Crystal & Symmetry & Functional & Energy of mixing from In2PAs and Al2PAs in the Cm structure [meV/atom] \\
\hline
ordered Al0.75In0.25P0.5As0.5 & P1 & PET-OMAD-S+D3(BJ) (machine-learned potential) & 8.028 \\
ordered Al0.25In0.75P0.5As0.5 & P1 & PET-OMAD-S+D3(BJ) (machine-learned potential) & 4.792 \\